DFT results

Crystal, System, Theory, Remark, Result
"slab model of the monoclinic HfO2 (001) surface (P21/c, free-standing, 6 cation layers)", with 1 × (3 O replaced by 2 N) on each face per 26 Å² cell, HSE06 on r²SCAN+rVV10 geometries, not checked against measurements; the k-mesh can miss a band edge, ionization energy averaged over both surfaces 7.48 eV; mean electron affinity of the two faces 2.83 eV; calculated band-gap energy (counting any surface states) 4.7 eV
polar o-phase (Pca21) ZrO2 (100) film with 6 layers of metal ions and vacuum on both sides, "polar axis c, 2×1 cell, bare", one-shot HSE06 on r²SCAN+rVV10 orbitals and geometries, this method missed its lab check; the k-mesh can miss a band edge, IE from the bulk valence band edge (two-face mean) 8.53 eV
"antipolar o-Hf0.5Zr0.5O2 (100) film (Pbca, freestanding, 12 cation layers thick)", "indexed on a 10.0 × 5.2 × 5.1 Å cell, Hf and Zr in alternate planes, bare", r²SCAN+rVV10, not checked against measurements; the k-mesh can miss a band edge, ionization energy averaged over both surfaces 7.41 eV; mean electron affinity of the two faces 3.29 eV; calculated band-gap energy (counting any surface states) 4.1 eV